Formula; System; Method; Remark; Nuclear quadrupole coupling constant C_Q of ¹⁷O [MHz]
amorphous InGaZnO4 (cooled at 3 K/ps); "O atom (bonded to 1 In and 2 Ga; 3.53 Å from the defect) at interstitial H (charge +1; as a hydroxyl; nearest metals Zn at 2.4 Å, In at 2.6 Å, In at 2.7 Å, Zn at 2.9 Å and Zn at 3.0 Å)"; HSE06 on r2SCAN geometries; "such values missed their lab check; a learned potential made the glass"; 4.51